Computed values

* F₂ adsorbed on a bare CoSi₂(111) slab with a Si-Co-Si surface trilayer, coverage 0.91 per nm², reacted: split into 2 × F (on Si), 1 F-F bond opened: r²SCAN+rVV10 (remark: not checked against measurements) ΔE_ads, reactive, from the gas phase (exothermic < 0) -8.29 eV
* elementary step Al(C₂H₅)₃* + RhF₆* → Al(C₂H₅)₃F* + RhF₅* on Al/Rh-terminated RhAl(110): optB88-vdW//rev-vdW-DF2 (remark: this method puts whole depositions too far uphill; a bond is so stretched that an adsorbate may be little more than its pieces) reaction energy E_rxn, non-interacting separate adsorbates -3.85 eV
* (Sc, Ta)-codoped t-HfO₂ (P42/nmc) with dopants on 6.25% and 6.25% of cation sites, respectively, stress-free, one quasi-random Hf28Sc2Ta2O64 cell: DFT-r2SCAN (remark: not checked against measurements; the tetragonal cell has distorted in this method) minimum pseudocubic lattice parameter 5.062 Å, intermediate edge length of the pseudocubic cell 5.064 Å, largest of the three pseudocubic cell lengths 5.200 Å
* Ge(110):H, reaction GeCl2(g) + H* → GeHCl2* (insertion in a surface bond) at a surface Ge atom, 1.36 nm² cell: r²SCAN+rVV10 (remark: not checked against measurements) adsorption energy of the reactant before it reacts (negative values mean binding) -0.62 eV, energy of reaction, from isolated reactants to product -1.13 eV
* Co(0001): cyclo[CCHCH₂CHCHCH]* → cyclo[CCHCHCHCHCH]* + H*: RPBE//rev-vdW-DF2 activation barrier relative to the adsorbed reactant 0.82 eV
* clean Si(100)-p(2×2) with buckled dimers, Cl atom (in ClMoO2; bonded to Mo) of the adsorbed product of the step MoO2Cl2 → MoO2Cl* + Cl*, coverage 0.85 per nm²: r²SCAN+rVV10 (remark: the product may have lower forms) Cl–Mo bond length 2.29 Å, z − z(top heavy atom of the adsorbate-free surface) 1.4 Å
* Cu_4 cluster on the clean m-ZrO₂(1̄11) surface, unreacted with the surface: DFT-PBEsol (remark: the same calculation in r2SCAN+rVV10 missed its lab check) energy of the heaped or upright form less the flat-lying form 0.56 eV
* amorphous InGaZnO₄ (a-InGaZnO₄), O vacancy (charge +1; the missing O was bonded to 1 Ga and 2 Zn; nearest metals Ga at 1.7 Å, Zn at 2.1 Å, Zn at 2.4 Å, Ga at 3.2 Å and Ga at 3.4 Å): HSE06 on r²SCAN geometries (remark: not checked against measurements; a learned potential made the glass; it may ionize in a larger cell; this form is never the stable one in HSE06) rms EPR linewidth ΔB_rms (whole pattern, In, Ga and H hyperfine structure) 89.8 mT, rms width of the whole ESR spectrum from In, Ga and H hyperfine coupling with the dominant nucleus omitted 29.2 mT, normalized participation ratio of the spin density (~170-atom cell) 0.031
* single gas-phase pair of neutral Cd and Ta atoms, lowest electronic state found, classical scattering by the repulsive part of the potential, by centre-of-mass energy: scalar-relativistic CCSD(T) (remark: not checked against measurements) σm at 100 eV 5.30 Å², σm at 300 eV 3.42 Å²
* aqueous cleavage of the Si-N bond of Si(NH2)2(OH)-NHSiH3 (a cluster model of silicon nitride) by H2O2 (keeping its O-O bond), 3 further explicit waters, etchant at 1 mol/L, associative path: LC-ωPBE-D3(BJ)/SMD//B3LYP-D4 (remark: this method missed its lab check; ωB97M-V's Si-N barriers are far below those from measured etch rates) ΔG‡ at 25 °C (maximum rise in G from the reactants or any prior minimum) 63.1 kJ/mol, log10 of the Eyring rate constant per bond (s⁻¹) at 25 °C and 1 M etchant 1.7
* hafnon (hafnium silicate), H at an interstitial site, net spin 0 μB at charge +1 and 1 μB at charge 0: HISS (remark: one charge is never the lowest (negative U); this method missed its lab check) ε(+1/0) − Ev 6.89 eV, Ec − ε(+1/0) 1.31 eV
* amorphous HfO₂ surface with an OH density of 6.7 nm⁻², inhibitor layer of trimethylamine (bound by NMe3 → NMe3*), 1.19 nm² cell: HSE06-D3(BJ)//r²SCAN+rVV10 (remark: r2SCAN+rVV10 missed its lab check on layers' densities and losses; one more molecule would fit; one patch of a glass that a learned potential made; this layer may not form) θ_sat, until sites run out or further molecules gain over 0.5 eV less than the first 0.8 molecules per nm²
* beta-silicon nitride, As atom occupying a Si lattice site, charge -1, As relaxed off the site, like an interstitial beside a vacancy, no free-carrier scattering, 1e20 defects/cm³: PBEsol (partly with r²SCAN force constants) + T-matrix and Boltzmann transport (remark: the same calculation in r2SCAN missed its lab check on dopants that give free carriers; the defect's scattering is probably a little low; this method makes the pure crystal's conductivity far too high) avg. phonon-defect scattering rate (ΔIFC only, f = 2 THz) 1.0 ns⁻¹, avg. phonon-defect scattering rate (ΔIFC only, f = 3 THz) 9.8 ns⁻¹, avg. phonon-defect scattering rate (ΔIFC only, f = 4 THz) 13 ns⁻¹, avg. phonon-defect scattering rate (ΔIFC only, f = 6 THz) 160 ns⁻¹, avg. phonon-defect scattering rate (ΔIFC only, f = 8 THz) 150 ns⁻¹, avg. phonon-defect scattering rate (ΔIFC only, f = 12 THz) 130 ns⁻¹
* O at the coincidence interface between Cu(111) and bilayer graphene, one solute atom per 0.66 nm², matched at 12:13 surface cells, rotated by 16.1°, graphene strained by -1.5% and -1.5%: r²SCAN+rVV10 (remark: not checked against measurements; an idealized interface, with no sites tried inside the graphene) E_seg at the most stable segregation site, relative to an interstitial site in bulk Cu (negative if bound) -1.73 eV
* gaseous NbI5, name: niobium pentaiodide: ωB97X-D3(BJ) zero-point energy 0.098 eV, ω_min (harmonic) 13 cm^-1, maximum harmonic vibrational wavenumber 275 cm^-1
* polar orthorhombic (Pca21) ZrO2 with Sb on 12.5% of the cation sites and compensating vacancies on 3.12% of the O sites, stress-free, one quasi-random Zr28Sb4O62 cell: DFT-PBEsol (remark: not checked against measurements) unit-cell parameter a 5.324 Å, cell parameter b 5.083 Å, cell parameter c 5.102 Å
* (Y, Ta)-codoped t-HfO₂ (P42/nmc) with dopants on 3.12% and 3.12% of cation sites, respectively, stress-free, one quasi-random Hf30YTaO64 cell: DFT-PBEsol (remark: not checked against measurements) theoretical bandgap energy (counting any defect levels) 4.00 eV
* bare (101) surface of anatase TiO₂, O atom (in ClMoO2; bonded to Mo, and to Ti of the surface) of the adsorbed product of the step MoO2Cl2 → MoO2Cl* + Cl*, coverage 0.86 per nm²: PBEsol ΔSCF on r²SCAN+rVV10 geometries (remark: its lab check passed, but had no case like this; the product may have lower forms) O 1s XPS binding energy referred to the vacuum level of the surface before adsorption and calibrated to a single measured peak 536.54 eV, O 1s core-level shift with respect to the substrate line 0.87 eV
* Ru(0001), with a quarter layer of O in hcp hollows (2×2), S atom (bonded to H and C, and to Ru of the surface; donating an H bond to O) of intact adsorbed BuSH, coverage 0.99 per nm²: r²SCAN ΔSCF on r²SCAN+rVV10 geometries (remark: its lab check passed, but had no case like this) S 2p3/2 XPS peak position on a Fermi-referenced binding-energy scale calibrated with one measured line 163.32 eV
* interstitial O in non-crystalline Ga-Zn oxide of metal ratio Ga:Zn = 1:5, at a site where it rests at charge 0 as a peroxide ion, with O bonded to Zn at 1.94 Å, Zn at 2.00 Å, and O bonded to Zn at 1.96 Å, Zn at 1.97 Å: DD-PBE0 (remark: a learned potential made the glass; not checked against measurements, and a related check on crystals missed; one site in one model) Ec − ε(0/-2) 1.59 eV, ε(0/-2) − Ev 2.06 eV
* adsorbate-free Rh(111), N atom (bonded to 2 C and Hf, and to Rh of the surface; one of 3 alike) of intact adsorbed HfCp(NMe2)3, coverage 1.01 per nm²: RPBE ΔSCF on r²SCAN+rVV10 geometries (remark: not checked against measurements) N 1s core-level shift relative to N bonded to 2 C and Hf in gas-phase HfCp(NMe2)3, with the work function of the adsorbate-free surface added 1.12 eV
* O vacancy in amorphous In–Ga–Zn–O with a cation ratio In:Ga:Zn of 1:1:4, mean over 3 sites with 1 Ga + 2 Zn around the O site: DFT-HSE06 (remark: a learned potential made the glass; not checked against measurements; the RPA puts such levels lower in energy; some of its traps are shallow in r2SCAN, and may ionise in a larger cell) Ec − ε(+2/0) -0.15 eV, (+2/0) level depth below EC, both charge states fixed at one site 0.25 eV
* Zr₄Al₃ [P6/mmm], Zr on Al's site paired with one Al vacancy: RPBE (remark: the same calculation in r2SCAN missed its lab check on diffusion in compounds) E_f,eff (300 °C, stoichiometric composition) 2.55 eV
* bare Mo(110), reaction Hf(NMe2)4 → C8H23HfN4* + H* (by C-H scission; Hf(NMe2)4 = tetrakis(dimethylamido)hafnium) at a full inhibitor layer of acetylacetone (enol) (bound by Hacac → C5H7O2* + ½ H2; 3.3 per nm²), less one molecule per cell,, 1.54 nm² cell, gas at 10 Pa: transition-state theory on optB88-vdW//r²SCAN+rVV10 (remark: not checked against measurements; assumes that the H is carried off; from a constrained structure, not a true saddle; with estimated vibrations) base-10 logarithm of the per-site net rate in s⁻¹ at 150 °C, assuming no competing reactions -4.3, base-10 logarithm of the per-site net rate in s⁻¹ at 250 °C, assuming no competing reactions -4.7, base-10 logarithm of the per-site net rate in s⁻¹ at 350 °C, assuming no competing reactions -4.9